crystal, symmetry, method, result
In8Sr3Ge3, Immm, DFT-r2SCAN, In 5s PDOS per atom integrated over occupied states 1.2; centroid of the occupied In 5s PDOS (EF = 0) -5.58 eV; In 5p PDOS per atom integrated over occupied states 2.2; centroid of the occupied In 5p PDOS (EF = 0) -3.06 eV; Ge 4s PDOS per atom integrated over occupied states 1.6; centroid of the occupied Ge 4s PDOS (EF = 0) -7.78 eV
AuHo2, Pnma, DFT-r2SCAN, Ho 5d PDOS per atom integrated over occupied states 2.2; centroid of the occupied Ho 5d PDOS (EF = 0) -1.80 eV; Au 5d PDOS per atom integrated over occupied states 9.4; centroid of the occupied Au 5d PDOS (EF = 0) -5.21 eV